Computed values

Si2C3 in I-4m2, +2.4% uniaxial strain along [001], other dimensions held | HSE | theoretical minimum vertical band gap: 2.656 eV